DFT results

Crystal & Space group & Theory & Mean atomic volume [Å3/atom] \\
\hline
Sn$_3$AsTe$_2$ & C2/m & r²SCAN & 29.1 \\